compound	case	functional	remark	lower bound on the uptake rate on Ru(0001) relative to that on SiO2 at 250 °C, as log10	upper limit of log10 of the uptake rate on Ru(0001) over that on SiO2 at 250 °C
bare Ru(0001) as against amorphous SiO2 with 4.1 × 10¹⁴ OH/cm²	initial uptake of tricarbonyl(trimethylenemethane)ruthenium after the inhibitor 1,2,4-triazole (100 Pa; a layer with a one-molecule gap in each cell wherever it stays), precursor at 10 Pa	transition-state theory on optB88-vdW//r2SCAN+rVV10 (no better than guessing on published processes)	r2SCAN+rVV10 missed its lab check on sticking probabilities; first steps on ideal surfaces, not a film's selectivity; one patch of a glass that a learned potential made; the limits are for a further step that takes 1 s or no time; the reference surface relaxed to a lower form; the slab has a lower form; this approach missed its lab check on selectivity; uptake on Ru(0001) is rough	4.7	6.9